Simulation summary

| Crystal | Symmetry | Theory | Elastic constant C33 [GPa] | Elastic constant C44 [GPa] | Poisson's ratio (Hill average) |
|---|---|---|---|---|---|
| Hf4S3Se4Te | P3m1, no. 156 | rVV10 | 42.56 | 10.41 | 0.240 |